Computed values

weberite-type TaLa₃O₇ by PBEsol → formation energy -3.47 eV/atom
PdPt₂Ca₃Sr [R3m], R3m ordered phase, 25% dissimilar pairs by OFR2 (remark: doubtful: it includes the strain energy of another functional's geometry) → formation energy -0.71 eV/atom
PbCd₂SiP₄ [I4̄2m] by PBEsol → formation energy -0.01 eV/atom
Ni₂Mg [Fd3̄m] by SCAN+rVV10 → formation energy -0.20 eV/atom [measured: Ni2Mg (P63/mmc): formation enthalpy = -13.5 kcal/mol (298 K)]
BeHg3S4 [I-42m] by PBEsol → formation energy -0.38 eV/atom
SnInSb [Cm] by TM (remark: doubtful: it includes the strain energy of another functional's geometry) → formation energy -0.04 eV/atom
AuMnS2 [P2/c] by LDA (remark: doubtful: it includes the strain energy of another functional's geometry) → formation energy -0.45 eV/atom
AlRuCrHf [F4̄3m] by r2SCAN → formation energy -0.57 eV/atom
SnAg₄Au₄ [I4/mmm] by r²SCAN+SOC (remark: doubtful: it includes the strain energy of another functional's geometry) → formation energy -0.04 eV/atom
PdTa [P4/nmm] by vdW-DF3-opt1 → formation energy -0.37 eV/atom
Rh₃YB₂ [P6/mmm] by SevenNet-0 (machine-learned potential) → formation energy -0.73 eV/atom
CoSi₂ [C2/m] by r2SCAN → formation energy -0.24 eV/atom [measured: CoSi2 (Fm-3m): formation enthalpy = -24.6 kcal/mol (298 K)]
C₄I₂F₆Te [C2/c] by rVV10 → formation energy -0.79 eV/atom
Ta4Pd3Pt [Fmm2] by AM05 (remark: doubtful: it includes the strain energy of another functional's geometry) → formation energy -0.36 eV/atom
Hf2CrRh [P4/mmm] by PBEsol → formation energy -0.44 eV/atom
TaZr₄C₃N₂ [R3̄m] by vdW-DF-C09 (remark: doubtful: it includes the strain energy of another functional's geometry) → formation energy -1.52 eV/atom